DFT results

r²SCAN+rVV10 run on LaPtBi2 intermetallic in P4/nmm finished: imaginary part of the interband dielectric function at 3 eV = 12, imaginary part of the interband dielectric function at 5 eV = 7.9